- hexagonal WSi2 in P6222, (0001) surface, ending in WSi2 over WSi2, from the bulk band edges: HSE06 IP 3.85 eV
- GdTa3O9 in P21/m, (10-2) surface, ending in 2 O over 2 O and O, from the bulk band edges: HSE06 E$_{vac}$ − E$_{CBM}$ 3.75 eV
- V$_2$O$_9$Se$_2$ in No. 14, S substitutional on O, 4e (0.06, 0.54, 0.84), under optimal growth conditions for forming this defect: r2SCAN+rVV10 with HSE06 band edges (remark: further charges may be stable) defect formation energy at mid-gap 3.22 eV
- ErB2C2 in P4/mbm, (101) surface, ending in half a plane of Er over BC: r2SCAN outward shift δz of outer Er atoms with respect to mid-slab -0.20 Å
- ordered Mg$_{0.5}$Zn$_{0.5}$Te in No. 122, interstitial H: r2SCAN+rVV10 with HSE06 band edges (+/−) thermodynamic transition level above the valence band edge 1.15 eV, (+/−) thermodynamic transition level below the conduction band edge 1.64 eV
- Zn$_2$HgSe$_3$ in No. 9, Se self-interstitial: r2SCAN+rVV10 with HSE06 band edges ZPL (e⁻ capture at q = +1) 1.06 eV, relaxation energy for electron capture in charge state +1 0.26 eV, mean phonon energy E$_{ph}$ for capture of an electron by the +1 charge state 23 meV, Huang–Rhys factor S (lower bound, electron capture, q = +1) 11.1, classical barrier for nonradiative electron capture in the +1 charge state 0.63 eV, E$_{em}$ (radiative e⁻ capture, initial charge +1) 0.80 eV
- CuSc$_{0.367}$Ga$_{0.633}$O$_2$ in No. 166, random mixed crystal: r2SCAN mean atomic volume 11.6 A^3/atom
- monoclinic hafnium(IV) oxide, Ta–Ba complex (Ta$_{\mathrm{Hf}}$–Ba$_{\mathrm{Hf}}$): HSE06 (remark: the host may rearrange around Ba_Hf–Ta_Hf(+1)) total magnetic moment in charge state +1 0 μ_B
- NpHIBr in R3m: HSE06 calculated band gap of the monolayer 3.29 eV
- Sn$_3$Ba$_4$O$_{10}$ in No. 139, N substitutional on O, 4c site (0, 0.5, 0), most favorable growth conditions for this defect: r2SCAN with HSE06 band edges defect formation energy at mid-gap 2.90 eV
- Y$_2$BaK$_7$B$_{15}$O$_{30}$ in No. 155, F substitutional on O, 18f lattice site located at 0.04, 0.15, 0.63: r2SCAN with HSE06 band edges (+/0) thermodynamic transition level above the valence band edge 5.07 eV, (+/0) thermodynamic transition level below the conduction band edge 1.11 eV, (0/−) thermodynamic transition level above the valence band edge 5.55 eV, (0/−) thermodynamic transition level below the conduction band edge 0.63 eV
- monoclinic ZrO2 in P21/c, C on O's site next to Mg on Zr's site: r2SCAN metastable (2−/3−) thermodynamic transition level above the valence band edge 3.18 eV, metastable (3−/4−) thermodynamic transition level above the valence band edge 2.81 eV
- 2H-zinc monoselenide, Zn self-interstitial: DD-RSH-CAM (remark: further charges may be stable) (2+/+) thermodynamic transition level above the valence band edge 1.84 eV, (2+/+) thermodynamic transition level below the conduction band edge 1.27 eV, (+/0) thermodynamic transition level above the valence band edge 2.27 eV, (+/0) thermodynamic transition level below the conduction band edge 0.84 eV
- NiYB$_4$ (111) in No. 139, terminated by 3 B, with 4 B beneath: r2SCAN outward shift δz of outer B atoms with respect to mid-slab -0.18 Å
- Mg2SiO4 in P-3m1, O vacancy, site 6i at 0.19 0.81 0.22: r2SCAN with HSE06 band edges (remark: further charges may be stable) luminescence band width at 300 K for capture of a hole by the defect with charge 0 0.82 eV
- AgMg2GaS4 in I-42m, Li on Mg's site, in the growth that favours it most: r2SCAN with HSE06 band edges (remark: further charges may be stable) defect formation energy at mid-gap 0.14 eV
- ordered Hf$_{0.5}$Zr$_{0.5}$O$_2$ in No. 7, Al substitutional on Hf, chemically ordered alloy: HSE06 (remark: the host may rearrange around Al_Hf(+1); shallow levels aren't counted) most positive stable net charge 1 e
- Cu2MnGeS4 in Pmn21, (110) surface, ending in MnS over CuS: r2SCAN E$_{surf}$ 0.38 J/m2
- BiMg$_2$O$_6$P in No. 62, interstitial H: HSE06 (+/−) thermodynamic transition level above the valence band edge 3.84 eV, (+/−) thermodynamic transition level below the conduction band edge 1.24 eV
- Ta2NbO7F in Cmmm, (110) surface, ending in half a plane of F over O, from the bulk band edges: HSE06 E$_{vac}$ − E$_{CBM}$ 5.38 eV
- zinc-blende gallium monoarsenide in No. 216, diffusion of interstitial Zr, charge state +1, unpaired electrons: 3: r2SCAN (remark: If the spin changes on the way, to 1 unpaired electrons, the barrier in r2SCAN could be as low as 1.26 eV) ΔE$_m$ for 3D migration 2.08 eV
- TaTeSe in No. 156: r2SCAN+rVV10 monolayer thickness t (top to bottom atomic plane) 3.42 Å, lattice strain on going from bulk to free-standing monolayer 0.2 %, bulk interlayer spacing 6.61 Å, shortest interatomic distance between layers 3.80 Å
- PtCa$_2$O$_4$ (010) in No. 55, O-terminated, with Pt beneath, from the bulk band edges: HSE06 E$_{vac}$ − E$_{CBM}$ 3.96 eV
- AgRb$_2$Cl$_3$ (101) in No. 62, Ag-terminated, with 2 Cl beneath: r2SCAN+rVV10 filled surface-state position with respect to the VB maximum 0.27 eV, azimuthally averaged tensile surface stress 0.1 N/m